First-principles data

rev-vdW-DF2 predicts that Cd₄SSe₂Te (R3m, rhombohedral) ((10-10)-plane biaxial strain: -1%) has a calculated band gap of 0.00 eV.
r²SCAN predicts that the beryllium cadmium telluride Be₄CdTe₅ (I-4m2, tetragonal) (+1.6% axial strain in the [001] direction) has a volume of 25.0 Å³ per atom.